Calculated properties

| crystal | space group | theory | result |
|---|---|---|---|
| Al3AsSb2 | P3m1 | DFT-PBEsol | hole mass (harmonic mean over directions) 0.182 m_e; shear modulus (Hill average) 31.17 GPa; Young's modulus (Hill average) 79.33 GPa; elastic constant C11 104.3 GPa; elastic constant C12 36.54 GPa |
| CaP4Pd4Sr | Cmmm | DFT-PBEsol | longitudinal speed of sound in a polycrystal 5.401 km/s; transverse speed of sound in a polycrystal 2.858 km/s; elastic Debye temperature 371.8 K |
| Al2CGe | P63/mmc | DFT-PBEsol | energy of formation 0.0 eV/atom |
| AlIn2P3 | P3m1 | DFT-PBEsol | density 4.088 g/cm³; mean distance to the nearest neighbour 2.450 Å; lattice constant a 4.059 Å; lattice constant c 9.951 Å; mean distance from the P site to its 4 nearest neighbours 2.488 Å |